Crystal & Space group & System & Method & Valence band maximum below the vacuum level [eV] \\
\hline
SnGe3 & P3m1 & (11-20) face, 4.2 Å slab, dangling bonds saturated with H & DFT (r2SCAN) & 5.52 \\
GaAlAsSb & P3m1 & (11-20) surface, 4.2 Å film & WC & 5.28 \\
lithium borocarbide & P63/mmc & (11-20) face, 5.5-Å-thick slab & DFT (PBEsol) & 4.14 \\
GaAl4P5 & I-4 & (100) face, 4.3-Å-thick slab & DFT (PBE) & 5.77 \\
HgZn5Te6 & Cm & (010) face, 19.5-Å-thick slab & DFT (r2SCAN) & 5.28 \\
zincblende SiGe & - & (110) face, 11.9 Å slab, dangling bonds saturated with H & DFT (r2SCAN) & 4.66 \\
Si3Ge2Sn & Imm2 & (100) surface, 8.0 Å film, hydrogen-capped & DFT-LDA & 4.47 \\
orthorhombic sodium borofluoride & - & (001) face, 3.4-Å-thick slab & DFT (r2SCAN) & 9.62 \\